According to rev-vdW-DF2, one hydrogen atom incorporated on the aluminum sublattice in the outermost plane of the aluminum-terminated (110) face of Al3Ta (H sits at the side of the vacancy, whose formation is included) has a height of H above the clean surface's top atoms of 0.32 Å, a displacement of H from the lattice site of 1.73 Å, a distance from H to the nearest Al of 1.79 Å, a distance from H to the nearest Ta of 1.94 Å, a Bader charge of H of -0.64 e and a largest displacement of a host atom of 0.22 Å.